Mo$_{2}$WS$_{4}$TeSe, two-dimensional crystal, strained +3% along both in-plane axes
functional: WC
calculated smallest direct gap: 1.370 eV

Na$_{3}$CaYSe$_{4}$ (sodium calcium yttrium selenide) (P$\bar{4}$3m)
functional: GW (G0W0 from PBE)
calculated smallest direct gap: 4.157 eV